Simulation summary

Calculations on the band of the O-H stretch of weakly hydrogen-bonded OH bonded to Si (the lower in wavenumber of 2 such; one mode per cell) at the reacting site before the step O-H* + Hf(MeCp)2Me(OMe) → O-Hf(MeCp)2Me* + MeOH on α-cristobalite SiO2(101) with 4.9 single silanols per nm² (1.6 nm² cell) with r²SCAN+rVV10 (remark: such values missed their lab check in r2SCAN+rVV10; rough for a hydrogen-bonded group) yield a band position with Morse anharmonic correction of 3500 1/cm.
With r2SCAN meta-GGA, we obtain for vacancy-assisted Rh migration in tetragonal dititanium nitride in P4₂/mnm (occupying the Ti lattice site, associated with a missing Ti atom) (remark: this method missed its lab check) an Ea for diffusion at constant cv of 1.76 eV.